DFT results

harmonic transition-state theory on r2SCAN+rVV10//rev-vdW-DF2 run on reaction Ru(C2H5)Cp(CO)2* → RuCp(CO)2* + C2H5* on Ru(0001) precovered with 10.1 O per nm², lateral cell area: 1.59 nm² (remark: the same calculation in rev-vdW-DF2 missed its lab check on clean surfaces' barriers; any barrier to entering the layer is left out; may be too fast, as any rise to the separated fragments isn't counted) finished: log10 of the reaction probability per collision from the gas (300 °C, if the layer doesn't block it) = -1.1
harmonic transition-state theory on optB88-vdW//rev-vdW-DF2 run on NH3* dissociation to NH2* + H* on Br/Mo(110) with 6.2 Br atoms/nm², lateral cell area: 1.12 nm² (remark: the same calculation in rev-vdW-DF2 missed its lab check on clean surfaces' barriers; any barrier to entering the layer is left out) finished: log10 of the reaction probability per collision from the gas (300 °C, if the layer doesn't block it) = -1.9
harmonic transition-state theory on RPBE//rev-vdW-DF2 run on reaction N2H4* → 2 NH2* on Ir(111) precovered with 1.9 (MeCp) per nm², lateral cell area: 1.61 nm² (remark: any barrier to entering the layer is left out) finished: log10 of the reaction probability per collision from the gas (300 °C, if the layer doesn't block it) = -6.0
harmonic transition-state theory on r2SCAN+rVV10//rev-vdW-DF2 run on dissociation of adsorbed HCOOH into adsorbed HCOO and H on CO-precovered Rh(111) (9.9 CO per nm²), lateral cell area: 1.01 nm² (remark: the same calculation in rev-vdW-DF2 missed its lab check on clean surfaces' barriers; the barrier may be too high, as the path starts above the reactants' lowest state; any barrier to entering the layer is left out; the slab's lower magnetic state isn't used) finished: log10 of the reaction probability per collision from the gas (300 °C, if the layer doesn't block it) = -1.6
harmonic transition-state theory on r2SCAN+rVV10//rev-vdW-DF2 run on SiH2I2* → SiHI2* + H* on O-precovered, Si-terminated tetragonal MoSi2(112) (12.1 O/nm²), lateral cell area: 1.24 nm² (remark: the same calculation in rev-vdW-DF2 missed its lab check on clean surfaces' barriers; the layer has a lower arrangement that the search missed; the surface itself rearranges; may include a further rebuilding of the surface) finished: log10 of the reaction probability per collision from the gas (300 °C, if the layer doesn't block it) = -7.7